{"formula": "tetragonal Ni₄Rh₃", "sg": "I4/mmm", "xc": "r2SCAN", "ΔHf [eV/atom]": 0.04}